DFT-PBEsol run on rhombohedral lithium zirconium oxide (Li₈ZrO₆) (R3̄, #148) (remark: without LO-TO splitting) finished: highest Γ-point phonon frequency = 668 1/cm
DFT-PBE run on tetragonal lead calcium titanium oxide (PbCaTi₂O₆) (I4̄2m, #121) (remark: doubtful) finished: me* = 0.84 m₀